Formula	Symmetry	System	Method	Result
ordered NaBr0.2I0.8	I4/mmm, #139	-	PBEsol	lowest zone-center optical phonon frequency (negative if imaginary) 25.18 cm-1; direction-averaged optical dielectric constant 3.370; long-wavelength refractive index n∞ averaged over polarisation directions 1.836; birefringence (ne − no) -0.006
YSeO	Cmce, #64	-	PBEsol	lowest zone-center optical phonon frequency (negative if imaginary) 49.94 cm-1
L10 NiFe	P4/mmm	+1.5% biaxial strain in the (110) plane	SevenNet-l3i5 (machine-learned potential)	lowest zone-center optical phonon frequency (negative if imaginary) 165.0 cm-1
NaO2F2	C2/m, #12	-	PBEsol	lowest zone-center optical phonon frequency (negative if imaginary) 24.98 cm-1
PdNiO2	R-3m, #166	-	r2SCAN	lowest zone-center optical phonon frequency (negative if imaginary) 146.6 cm-1
Cs2LiIrCl6	Fm-3m, #225	-	HSE06	lowest zone-center optical phonon frequency (negative if imaginary) -88.94 cm-1
SrMgAg2	R-3m, #166	-	r2SCAN	lowest zone-center optical phonon frequency (negative if imaginary) 81.09 cm-1; phonon-limited basal-plane resistivity at 300 K 6.854 μΩ cm; ρph(300 K) along c 20.14 μΩ cm; electron-phonon coupling parameter 0.280; electronic mean free path at T = 300 K 15.52 nm
3R-Lu2CCl2	-	4.5 GPa	r²SCAN+D3(BJ)	lowest zone-center optical phonon frequency (negative if imaginary) 99.23 cm-1
BeCdSe2	P-4m2, #115	-	r²SCAN+D4	lowest zone-center optical phonon frequency (negative if imaginary) 78.00 cm-1; direction-averaged optical dielectric constant 6.143; long-wavelength refractive index n∞ averaged over polarisation directions 2.478; birefringence (ne − no) 0.076
Fe3CoPd2	P4/mmm, #123	-	r2SCAN	lowest zone-center optical phonon frequency (negative if imaginary) 85.80 cm-1
Sb3AlAs4	P3m1, #156	lattice fixed to that of In3AlAs4	PET-OMAD-S (machine-learned potential)	lowest zone-center optical phonon frequency (negative if imaginary) -40.02 cm-1
Sr4Pt	P2/m, #10	-	HSE06	lowest zone-center optical phonon frequency (negative if imaginary) 33.48 cm-1